Compound & Space group & Case & Theory & Remark & Surface energy per unit area [J m⁻²] \\
\hline
K2CdSbH & P21/m & (100) surface, 14.1 Å film & DFT-PBEsol & - & 0.2 \\
HfNb2Ge (001) & Cmcm, no. 63 & 8.1 Å slab & PET-OMat-S (machine-learned potential) & - & 2.1 \\
Co8Ga (001) & I4/mmm, no. 139 & 7.0 Å slab & PET-OMat-S (machine-learned potential) & - & 2.4 \\
Nb2CuAl3 (10-10) & P63/mmc, no. 194 & 13.3 Å slab & HISS & doubtful: it includes the strain energy of another functional's geometry & 2.4 \\
AlB2-type ThSi2 (10-11) & - & 10.7 Å slab & SevenNet-0 (machine-learned potential) & - & 0.6 \\
Ti2NiAl (100) & I4/mmm, no. 139 & 4.1 Å slab & PET-OMat-S (machine-learned potential) & - & 1.6 \\
Hf2CoSn & P21/m & (010) surface, 5.4 Å film & DFT-r2SCAN & - & 1.8 \\
PtGeSb & P21/c & (010) surface, 9.7 Å film & SG4 & doubtful: it includes the strain energy of another functional's geometry & 1.2 \\
Si2CGe (100) & Fmm2, no. 42 & 3.5 Å slab & TM & doubtful: it includes the strain energy of another functional's geometry & 1.2 \\
Ti6RhNi5 (100) & C2/m, no. 12 & 12.7 Å slab & BEEF-vdW & doubtful: it includes the strain energy of another functional's geometry & 1.9 \\
BaAg3Sb2 (110) & C2/m, no. 12 & 8.8 Å slab & r²SCAN+SOC & doubtful: it includes the strain energy of another functional's geometry & 0.6 \\
BaPd2Sn2 (100) & P4/nmm, no. 129 & 4.7 Å slab & DFT-PBEsol & - & 0.8 \\
NiWO4 (001) & P21/c, no. 14 & 5.0 Å slab & CHGNet 0.3.0 (machine-learned potential) & - & 0.6 \\
SbPS4 & C2221 & (110) surface, 5.4 Å film & DFT (LDA) & doubtful: it includes the strain energy of another functional's geometry & 0.1 \\
Cu2CdGeSTe3 (010) & Cm, no. 8 & 12.7 Å slab & DFT-r2SCAN & - & 0.5 \\
MgRhSi2 (010) & Cmcm, no. 63 & 8.9 Å slab & DFT-r2SCAN & - & 1.2 \\
Hf2NbC3 (10-10) & P-3m1, no. 164 & 11.1 Å slab & DFT-r2SCAN & - & 3.7 \\
YScGe2 (010) & Pmc21, no. 26 & 11.1 Å slab & HSE12 & doubtful: it includes the strain energy of another functional's geometry & 1.6 \\
MgZnO2 & Pna21 & (100) surface, 14.1 Å film & PBEsol+D3 & doubtful: it includes the strain energy of another functional's geometry & 1.6 \\
HfTaW2Si2 (110) & Fmm2, no. 42 & 4.4 Å slab & PET-OMAD-S (machine-learned potential) & - & 2.4 \\
Ti2Cr (101) & I4/mmm, no. 139 & 8.7 Å slab & DFT (LDA) & doubtful: it includes the strain energy of another functional's geometry & 2.7 \\
Mg2C3 & C2/m & (100) surface, 4.7 Å film & mBEEF & - & 1.3 \\
MoGe2O6 (001) & C2/c, no. 15 & 5.3 Å slab & DFT-r2SCAN & - & 0.5 \\
BeHgS2 (110) & I-42d, no. 122 & 5.8 Å slab & MACE-MPA-0+D3(BJ) (machine-learned potential) & - & 0.6 \\